At the r2SCAN level, cubic Au₄Zn₃ (#229) shows a partial DOS of Au 5d states at EF per eV and Au atom of 0.061 and a partial DOS of Zn 3d states at EF per eV and Zn atom of 0.007.
According to r2SCAN+rVV10, monoclinic Y₆InSe₃ (#11) has a partial DOS of Y 4d states at EF per eV and Y atom of 0.71, a partial DOS of In 5s states at EF per eV and In atom of 0.011, a partial DOS of In 5p states at EF per eV and In atom of 0.21 and a partial DOS of Se 4p states at EF per eV and Se atom of 0.049.
At the r2SCAN level, tetragonal LaB₄ (#127) shows a partial DOS of La 5d states at EF per eV and La atom of 0.22, a partial DOS of La 4f states at EF per eV and La atom of 0.055 and a partial DOS of B 2p states at EF per eV and B atom of 0.064.
According to r2SCAN, orthorhombic SrAuGa (#44) has a partial DOS of Sr 4d states at EF per eV and Sr atom of 0.43, a partial DOS of Au 5d states at EF per eV and Au atom of 0.080, a partial DOS of Ga 4s states at EF per eV and Ga atom of 0.041 and a partial DOS of Ga 4p states at EF per eV and Ga atom of 0.80.
According to r2SCAN, Sr2Au3 (Cmcm) has a partial DOS of Sr 4d states at EF per eV and Sr atom of 0.42 and a partial DOS of Au 5d states at EF per eV and Au atom of 0.043.
According to r2SCAN, Ti2RhPtAl2 (P-6m2) has a partial DOS of Ti 3d states at EF per eV and Ti atom of 0.92, a partial DOS of Rh 4d states at EF per eV and Rh atom of 0.38, a partial DOS of Pt 5d states at EF per eV and Pt atom of 0.23 and a partial DOS of Al 3p states at EF per eV and Al atom of 0.34.
At the r2SCAN+rVV10 level, tetragonal Ba₂Sr₄Sb₃F₂ (#139) shows a partial DOS of Ba 5d states at EF per eV and Ba atom of 1.75, a partial DOS of Sr 4d states at EF per eV and Sr atom of 0.51, a partial DOS of Sb 5s states at EF per eV and Sb atom of 0.004, a partial DOS of Sb 5p states at EF per eV and Sb atom of 0.071 and a partial DOS of F 2p states at EF per eV and F atom of 0.035.
According to r2SCAN, Ta3Rh (P4/mmm) has a partial DOS of Ta 5d states at EF per eV and Ta atom of 0.62 and a partial DOS of Rh 4d states at EF per eV and Rh atom of 0.63.
At the r2SCAN level, hexagonal Ta₆NiGa₂ (#189) shows a partial DOS of Ta 5d states at EF per eV and Ta atom of 0.59, a partial DOS of Ni 3d states at EF per eV and Ni atom of 0.50, a partial DOS of Ga 4s states at EF per eV and Ga atom of 0.006 and a partial DOS of Ga 4p states at EF per eV and Ga atom of 0.11.
At the r2SCAN level, rhombohedral Zn₄Ga (#166) shows a partial DOS of Zn 3d states at EF per eV and Zn atom of 0.009, a partial DOS of Ga 4s states at EF per eV and Ga atom of 0.092 and a partial DOS of Ga 4p states at EF per eV and Ga atom of 0.30.
At the r2SCAN level, rhombohedral YPdGe₂ (#166) shows a partial DOS of Y 4d states at EF per eV and Y atom of 0.52, a partial DOS of Pd 4d states at EF per eV and Pd atom of 0.15, a partial DOS of Ge 4s states at EF per eV and Ge atom of 0.013 and a partial DOS of Ge 4p states at EF per eV and Ge atom of 0.21.
At the r2SCAN level, tetragonal MoPd₆Au (#123) shows a partial DOS of Mo 4d states at EF per eV and Mo atom of 1.21, a partial DOS of Pd 4d states at EF per eV and Pd atom of 0.33 and a partial DOS of Au 5d states at EF per eV and Au atom of 0.24.
At the r2SCAN level, cubic CrRh₃ (#221) shows a partial DOS of Cr 3d states at EF per eV and Cr atom of 0.80 and a partial DOS of Rh 4d states at EF per eV and Rh atom of 0.89.
According to r2SCAN, hexagonal Sm₂Zn₁₇ (#194) has a partial DOS of Sm 5d states at EF per eV and Sm atom of 0.74 and a partial DOS of Zn 3d states at EF per eV and Zn atom of 0.006.
At the r2SCAN+rVV10 level, orthorhombic NbRuTe₄ (#31) shows a partial DOS of Ru 4d states at EF per eV and Ru atom of 0.71, a partial DOS of Nb 4d states at EF per eV and Nb atom of 0.49, a partial DOS of Te 5s states at EF per eV and Te atom of 0.011 and a partial DOS of Te 5p states at EF per eV and Te atom of 0.37.
At the r2SCAN level, tetragonal Sr₂CaRh₄Sn₃ (#115) shows a partial DOS of Sr 4d states at EF per eV and Sr atom of 0.33, a partial DOS of Ca 3d states at EF per eV and Ca atom of 0.22, a partial DOS of Rh 4d states at EF per eV and Rh atom of 0.44, a partial DOS of Sn 5s states at EF per eV and Sn atom of 0.048 and a partial DOS of Sn 5p states at EF per eV and Sn atom of 0.45.
At the r2SCAN+rVV10 level, Fr3MoS4 (Pmmn) shows a partial DOS of Mo 4d states at EF per eV and Mo atom of 1.58 and a partial DOS of S 3p states at EF per eV and S atom of 0.33.
According to r2SCAN, orthorhombic Th₃Pt (#63) has a partial DOS of Th 6d states at EF per eV and Th atom of 0.81, a partial DOS of Th 5f states at EF per eV and Th atom of 0.33 and a partial DOS of Pt 5d states at EF per eV and Pt atom of 0.14.
At the r2SCAN+rVV10 level, monoclinic Cs₂Rb₃SrBr₆ (#12) shows a partial DOS of Sr 4d states at EF per eV and Sr atom of 0.30 and a partial DOS of Br 4p states at EF per eV and Br atom of 0.018.
According to r2SCAN, tetragonal BaPdAgGe₂ (#119) has a partial DOS of Ba 5d states at EF per eV and Ba atom of 0.52, a partial DOS of Pd 4d states at EF per eV and Pd atom of 0.34, a partial DOS of Ag 4d states at EF per eV and Ag atom of 0.088, a partial DOS of Ge 4s states at EF per eV and Ge atom of 0.049 and a partial DOS of Ge 4p states at EF per eV and Ge atom of 0.57.
According to r2SCAN, Ta2MnPd8 (C2/m) has a partial DOS of Ta 5d states at EF per eV and Ta atom of 1.03, a partial DOS of Mn 3d states at EF per eV and Mn atom of 0.20 and a partial DOS of Pd 4d states at EF per eV and Pd atom of 0.28.
At the r2SCAN level, tetragonal RuRh₂Zn (#123) shows a partial DOS of Ru 4d states at EF per eV and Ru atom of 0.99, a partial DOS of Rh 4d states at EF per eV and Rh atom of 0.52 and a partial DOS of Zn 3d states at EF per eV and Zn atom of 0.013.
According to r2SCAN, orthorhombic CaPtIn₄ (#63) has a partial DOS of Ca 3d states at EF per eV and Ca atom of 0.26, a partial DOS of Pt 5d states at EF per eV and Pt atom of 0.17, a partial DOS of In 5s states at EF per eV and In atom of 0.056 and a partial DOS of In 5p states at EF per eV and In atom of 0.27.
According to r2SCAN, BaAgZn2 (Cmcm) has a partial DOS of Ba 5d states at EF per eV and Ba atom of 0.79, a partial DOS of Ag 4d states at EF per eV and Ag atom of 0.034 and a partial DOS of Zn 3d states at EF per eV and Zn atom of 0.005.